First-principles data

compound; symmetry; method; volume per atom [Å^3/atom]
Ra₂Cu₃O₄Br₂; I4/mmm; r2SCAN+U; 22.1